1. MgO8Zn7 (space group Cm): r²SCAN B0 147 GPa